| Crystal | Space group | Theory | Result |
|---|---|---|---|
| LuPtAs | P63/mmc | r2SCAN meta-GGA | electrons per atom (filled shells, As 4s) 1.5; band centre from the Fermi level (filled shells, As 4s) -12.10 eV; electrons per atom (filled shells, As 4p) 3.8; band centre from the Fermi level (filled shells, As 4p) -4.13 eV |
| C15H17NO4 | P-1 | r2SCAN+rVV10 | electrons per atom (filled shells, C 2p) 2.8; band centre from the valence band top (filled shells, C 2p) -5.12 eV; electrons per atom (filled shells, H 1s) 0.6; band centre from the valence band top (filled shells, H 1s) -6.42 eV; electrons per atom (filled shells, O 2p) 4.7; band centre from the valence band top (filled shells, O 2p) -4.30 eV |
| Hf2Pt2Cu2InAl | P-4m2 | r2SCAN meta-GGA | electrons per atom (filled shells, In 5s) 1.1; band centre from the Fermi level (filled shells, In 5s) -6.86 eV; electrons per atom (filled shells, In 5p) 2.6; band centre from the Fermi level (filled shells, In 5p) -3.58 eV; electrons per atom (filled shells, Al 3p) 2.6; band centre from the Fermi level (filled shells, Al 3p) -3.66 eV |
| Hf2NiN | Cmcm | r2SCAN meta-GGA | electrons per atom (filled shells, Hf 5d) 2.8; band centre from the Fermi level (filled shells, Hf 5d) -2.99 eV; electrons per atom (filled shells, Ni 3d) 8.8; band centre from the Fermi level (filled shells, Ni 3d) -2.06 eV; electrons per atom (filled shells, N 2p) 4.1; band centre from the Fermi level (filled shells, N 2p) -5.41 eV |
| RbTlHgBr4 | P2_1/m | r2SCAN+rVV10 | electrons per atom (filled shells, Rb 4p) 6.0; band centre from the valence band top (filled shells, Rb 4p) -9.36 eV; electrons per atom (filled shells, Tl 6s) 2.0; band centre from the valence band top (filled shells, Tl 6s) -3.21 eV; electrons per atom (filled shells, Tl 6p) 0.8; electrons per atom (filled shells, Hg 5d) 10 |
| AgAs2O6 | C2/m | r2SCAN meta-GGA | electrons per atom (filled shells, Ag 4d) 9.4; band centre from the valence band top (filled shells, Ag 4d) -2.73 eV; electrons per atom (filled shells, As 4s) 0.7; band centre from the valence band top (filled shells, As 4s) -10.36 eV; electrons per atom (filled shells, As 4p) 1.2; band centre from the valence band top (filled shells, As 4p) -6.21 eV |
| Sc6RuIn3 | P2_1/m | r2SCAN meta-GGA | electrons per atom (filled shells, Sc 3d) 1.8; band centre from the Fermi level (filled shells, Sc 3d) -1.54 eV; electrons per atom (filled shells, Ru 4d) 7.5; band centre from the Fermi level (filled shells, Ru 4d) -2.27 eV; electrons per atom (filled shells, In 5s) 1.2; band centre from the Fermi level (filled shells, In 5s) -5.95 eV |
| Nd2Cu2Cd | Cmmm | r2SCAN meta-GGA | electrons per atom (filled shells, Nd 5d) 2.5; band centre from the Fermi level (filled shells, Nd 5d) -1.93 eV; electrons per atom (filled shells, Cu 3d) 9.7; band centre from the Fermi level (filled shells, Cu 3d) -3.37 eV; electrons per atom (filled shells, Cd 4d) 9.9; band centre from the Fermi level (filled shells, Cd 4d) -8.89 eV |
| V2GaSn2 | Cmce | r2SCAN meta-GGA | electrons per atom (filled shells, V 3d) 4.0; band centre from the Fermi level (filled shells, V 3d) -1.74 eV; electrons per atom (filled shells, Ga 4s) 1.2; band centre from the Fermi level (filled shells, Ga 4s) -6.80 eV; electrons per atom (filled shells, Ga 4p) 2.2; band centre from the Fermi level (filled shells, Ga 4p) -3.98 eV |
| C18H9BO3 | C2/c | r2SCAN+rVV10 | electrons per atom (filled shells, O 2p) 4.3; band centre from the valence band top (filled shells, O 2p) -5.45 eV |
| C5H7NO5S | P21/c | r2SCAN+rVV10 | electrons per atom (filled shells, N 2p) 3.6; band centre from the valence band top (filled shells, N 2p) -6.14 eV; electrons per atom (filled shells, S 3p) 1.3; band centre from the valence band top (filled shells, S 3p) -6.17 eV |
| Sr5Rh14B10 | Fmmm | r2SCAN meta-GGA | electrons per atom (filled shells, Rh 4d) 8.3; band centre from the Fermi level (filled shells, Rh 4d) -3.16 eV; electrons per atom (filled shells, B 2p) 2.4; band centre from the Fermi level (filled shells, B 2p) -4.10 eV |